Q: What does HSEsol give for Cs₂CrClBr₅ (I4mm, No. 107) (magnetic moments reversed on every other (101) plane)?
A: The maximum site-projected spin moment is 2.995 μ_B.

Q: What does PBEsol give for Pr₂Zr₂O₅S₂ (I4/mmm, No. 139) (at a pressure of 10 GPa)?
A: The maximum site-projected spin moment is 1.877 μ_B.

Task: estimate the PBE+U result for EuTi₄Fe₈ (I4/mmm, No. 139).
Answer: maximum site-projected spin moment 6.760 μ_B

Q: What does HSE06 give for NaIrF₆ (R3̄m, No. 166)?
A: The maximum site-projected spin moment is 1.383 μ_B.

Task: estimate the r²SCAN result for Mg₂CrTaN₄ (P2/m, No. 10) ([100] axis strained uniaxially by -1.5%).
Answer: maximum site-projected spin moment 2.707 μ_B, energy relative to the unstrained structure 3.210 meV atom⁻¹ and applied uniaxial stress (σ > 0 for tension) -6.666 GPa

Task: estimate the LDA result for Ca₂MnI₆ (P3̄1m, No. 162) (at a pressure of 1 GPa).
Answer: maximum site-projected spin moment 4.162 μ_B, MAE (positive for easy axis) -0.011 meV atom⁻¹, magnetocrystalline anisotropy energy density (positive for an easy axis) -0.055 MJ/m³ and local orbital moment on the most magnetic species 0.042 μ_B

Task: estimate the BEEF-vdW result for Li₄RhO₄ (I4/m, No. 87).
Answer: maximum site-projected spin moment 1.716 μ_B

Q: What does r²SCAN give for barium vanadium sulfide (Pm3̄m, No. 221) (at a pressure of 2 GPa) (remark: doubtful)?
A: The maximum site-projected spin moment is 1.142 μ_B.